compound, symmetry, case, theory, remark, result
5-layer stack of WSe2 in AbA BcB CbC AcA CbC stacking, -, "sites labeled bottom to top, uppercase for anions and lowercase for cations", rev-vdW-DF2 with spin-orbit coupling, not checked against measurements, VB edge position at Γ relative to E_vac on the upper side -5.049 eV; contribution of layer 1 from the bottom to the valence band maximum 6 %; contribution of layer 2 from the bottom to the valence band maximum 31 %; contribution of layer 3 from the bottom to the valence band maximum 40 %; contribution of layer 4 from the bottom to the valence band maximum 20 %; contribution of layer 5 from the bottom to the valence band maximum 4 %
4H-silicon carbide, -, "interstitial B atom, net spin moment: 0 μB for charge +3, 1 μB for charge +2, metastable defect configuration for charge +2", DFT-r2SCAN, "one vibration describes it poorly; from an extrapolated curve; such barriers missed their lab check, and real ones can be far lower", "classical activation energy for electron capture at charge +3, from the CC diagram 0.03 eV; Marcus barrier for electron capture in charge state +3 0.06 eV; Marcus barrier for hole capture in charge state +2 0.01 eV"
copper dialuminide, #140, "suspended (110)-oriented film, 0.99 nm in thickness,, 9-layer slab, Al-terminated on both sides, outermost Al–Al interlayer spacing 1.35 Å before relaxation, ordered O adlayer on the top surface at 4.9 atoms/nm²", DFT-r2SCAN, this method missed its lab check on elements' work functions, work function Φ averaged over both faces 4.97 eV
"Si0.5Ge0.5(100)-(2×1), with one F on each dimer atom", -, "etch step (*Ge)(*GeF)(*Si)SiF + HF(g) → (*Ge)(*GeF)SiF2 + *SiH (HF breaking the Si-Si back bond), at the Si that starts bonded to F at 1.59, Si at 2.35, Ge at 2.39 and Ge at 2.47 Å, whose 2.35 Å bond breaks, 1.22 nm² cell", RPBE//r2SCAN+rVV10, not checked against measurements; one random arrangement of the alloy, energy change on adsorption of the intact reactant (negative if bound) -0.12 eV; reaction energy from separated reactants to product -0.41 eV
gaseous SeOF3⁺, -, "singlet, cation of: trifluorooxoselenium", ωB97X-D3(BJ), -, Hirshfeld atomic charge of Se 1.02 e; Hirshfeld atomic charge of O -0.11 e; charge on each fluorine atom by Hirshfeld partitioning 0.03 e
InGaZnO4 (space group R3m) with 6.25% W substitution on the In sublattice (7.7×10²⁰ cm⁻³), -, "crystal with Ga and Zn in separate layers, periodic array of neutral dopants, at the undoped r2SCAN lattice, site symmetry 3m, no spin-orbit coupling", TASK on r2SCAN geometries, "not checked against measurements; dopant states pin the Fermi level, so the carrier count is an estimate", εF − εc for rigid undoped-host bands at matched electron concentration 0.410 eV; N(EF) of the undoped host with rigid bands filled to the same electron concentration 7.7e+20 per eV per cm³
"In-Ga-Zn oxide (amorphous, 5:1:6 metal atomic ratio)", -, "Zn atom (bonded to 4 O; to 5 O without the defect; 2.00 Å from the defect) at an O vacancy (charge +2; the missing O was bonded to 2 In and 2 Zn; nearest metals Zn at 2.0 Å, Zn at 2.4 Å, In at 2.4 Å, In at 2.7 Å and Zn at 3.0 Å)", DFT-r2SCAN, "not checked against measurements; a learned potential made the glass; without the cell's charged background, about 0.2 eV higher per unit of positive charge; with the core hole its sign may differ", initial-state chemical shift of the Zn 1s binding energy from its mean in the defect-free film 0.39 eV; initial-state Zn 1s core-level shift (CLS) from the same atom's binding energy in the pristine structure 0.59 eV
free-standing (011) slab of polar orthorhombic (Pca21) HfO2 with 8 cation layers, -, "substitutional N (positive side) and F (negative side) on O sites, 1 of each per 37 Å², polar c-axis", r2SCAN on r2SCAN+rVV10 geometries, "not checked against measurements; rough, as the bare film leaves this phase", "energy change from the bare film (per pair of charges put on the faces, taking up HF and NH3 and giving off H2O, negative if favorable) 1.731 eV"
the reaction HiPr-amd* → iPr-amd* + H* on Co/Si-terminated CoSi2(110), -, "HiPr-amd: N,N'-diisopropylacetamidine, iPr-amd: N,N'-diisopropylacetamidinate", rev-vdW-DF2, -, stretched N-H bond length in the TS geometry (bond breaking) 1.37 Å; magnitude of the TS imaginary frequency with the slab atoms held fixed 1057 1/cm; net Bader charge of the adsorbate at the transition state -0.51 e; zero-point vibrational energy correction to the forward reaction barrier -0.12 eV
am-InGaZnO4, -, "In atom (bonded to 4 O and 1 H; to 5 O without the defect; 1.89 Å from the defect) at an O vacancy holding one H (charge +1; as H on metal; the missing O was bonded to 2 In, 1 Ga and 1 Zn; nearest metals In at 2.0 Å, Zn at 2.1 Å, Ga at 2.2 Å, In at 2.8 Å and Zn at 3.2 Å)", HSE06 on r2SCAN geometries, "such values missed their lab check, which had only other elements; a learned potential made the glass", QCC C_Q for In-115 -126 MHz
hafnium, #194, O–vacancy complex, PBEsol on rescaled r2SCAN geometries, not checked against measurements; a site further from the vacancy may bind it more, log₁₀ cv for 50% O trapping at 100 °C (cv in vacancies per host atom) -1.5; log₁₀ cv for 50% O trapping at 400 °C (cv in vacancies per host atom) -1.2; log₁₀ cv for 50% O trapping at 800 °C (cv in vacancies per host atom) -1.0
"Al0.67Sc0.33N (wurtzite), Ca content 2.08% and Ti content 2.08% of cation sites", -, "relaxed lattice parameters and positions (zero stress), one Al30Sc16TiCaN48 SQS, no configurational averaging", r2SCAN+rVV10, -, effective coordination number (ECN) of Ti 4.0; average bond distance of Ti to its bonded neighbors 1.947 Å; effective coordination number (ECN) of N 3.8; average bond distance of N to its bonded neighbors 1.951 Å
germanium, #227, "lithium interstitial at the 90° Shockley partial, Burgers vector 1/6⟨112⟩, line along ⟨110⟩, glide plane (111), core structure: glide set, with the double-period reconstruction, one defect per 16.1 Å of line", HSE06 on r2SCAN geometries, not checked against measurements; an electronic state is unsure, "equilibrium charge state q at the dislocation core for EF = E_VBM + Eg/2 1 e; thermodynamically stable defect charge state in bulk, midgap Fermi level 1 e"
Langmuir–Hinshelwood step NH3* + Cl* → NH2* + HCl* on the (110) surface of Mo precovered with 5.3 Cl per nm², -, A = 1.12 nm², rev-vdW-DF2, "this method missed its lab check on clean surfaces' barriers; the layer rearranges into a higher form than its reference, and a lower one may exist; a lower minimum lies just before the saddle", activation barrier with respect to the separately adsorbed reactants 1.57 eV
tetragonal (P42/nmc) ZrO2 with Y on 12.5% of the cation sites and W on 6.25% of the cation sites, -, "stress-free, one quasi-random Zr26Y4W2O64 cell", DFT-HSE06, "not checked against measurements; the tetragonal cell is distorted, and is tetragonal only on average", average high-frequency dielectric constant ε∞ 4.65
gas-phase conversion of TiF4 to Ti(HCOO)F3 via protonolysis by HCOOH with release of HF, -, -, PW6B95-D3(BJ)//ωB97X-D3(BJ), the same calculation in ωB97M-V missed its lab check on activation energies; the saddle lies below the separated products, H(TS) − H(separated reactants) at 298 K on the singlet (S = 0) surface 26.9 kJ/mol
the reaction Cu(Me-amd)* + O* → Cu(CH3NC(CH3)NCH2)* + OH* on Cu(111), -, "Me-amd: N,N'-dimethylacetamidinate", rev-vdW-DF2, this method puts whole depositions too far uphill, ΔE_rxn (species adsorbed separately) 0.03 eV
"In-Ga-Zn oxide (amorphous, 5:1:3 metal atomic ratio)", -, "O atom (bonded to 2 In and 2 Zn; 3.21 Å from the defect) (the lower in shift of 2 such) at an O vacancy holding one H (charge +1; as H on metal; the missing O was bonded to 3 In and 1 Zn; nearest metals Zn at 1.8 Å, In at 2.2 Å, In at 2.3 Å, In at 2.5 Å and In at 3.6 Å)", DFT-r2SCAN, "not checked against measurements; a learned potential made the glass; without the cell's charged background, about 0.2 eV higher per unit of positive charge; with the core hole its sign may differ", initial-state chemical shift of the O 1s binding energy from its mean in the defect-free film -0.25 eV; initial-state O 1s core-level shift (CLS) from the same atom's binding energy in the pristine structure -0.13 eV
free-standing (111) slab of polar orthorhombic (Pca21) Hf0.5Zr0.5O2 with 5 cation layers, -, "polar axis: c, cation order: alternating Hf/Zr planes, added O (as peroxide): 4 per face per 45 Å² cell", r2SCAN+rVV10, not checked against measurements, mean bond length of peroxide O bound to 3 cations (at the polarization's negative face) 2.16 Å; mean Bader charge of peroxide O bound to 3 cations (at the polarization's negative face) -0.76 e
Ni single atom on free-standing 1L 1T-PtSe2 with one V_Pt, -, -, rev-vdW-DF2 on r2SCAN+rVV10 geometries, not checked against measurements; a much deeper state that heals the lattice may be missing; a lower state that displaces an atom of the sheet isn't counted, energy barrier for passing through the monolayer from its lowest-energy site 1.19 eV
clean Ge(001)-2×1, -, "reaction SiH4(g) → SiH3* + H* (dissociative adsorption; SiH3 goes to the P atom and H to the Ge atom) at the two atoms of one dimer (bare Ge and bare P), 2.56 nm² cell", r2SCAN+rVV10, -, "difference in zero-point energy between the transition state and the adsorbed state -0.02 eV; difference in zero-point energy between the transition state and the separated reactants 0.01 eV; ΔE_ZPE of adsorption, prior to reaction 0.03 eV; zero-point correction to ΔE_rxn, from the separated reactants to the product 0.05 eV"
gas-phase reaction GeF2Br2⁻ → GeF2Br + Br⁻, -, -, ωB97M-V//ωB97X-D3(BJ), not checked against measurements, dissociation energy at 0 K 2.08 eV
molybdenum disilicide, #139, "substitutional Pt on the Mo site at a stacking fault on the (110) plane, fault vector 1/4[1-11]", PBEsol on r2SCAN geometries, not checked against measurements, "E_seg at the site nearest the fault plane, negative for binding 0.434 eV; segregation energy at the lowest-energy site near the fault (negative = bound) -0.072 eV"
indium cluster (n = 4) on a bare TiN(100) substrate, -, "lowest-energy geometry found, no chemical reaction with the support", RPBE, the same calculation in r2SCAN+rVV10 missed its lab check, "average adatom–adatom binding energy per atom of the cluster, isolated-adatom reference (positive = attractive) 0.56 eV; mean adsorption energy per atom relative to free atoms (positive = exothermic) 1.69 eV; E_2 + E_2 − EN (adsorbed clusters, N the total number of atoms) 0.83 eV"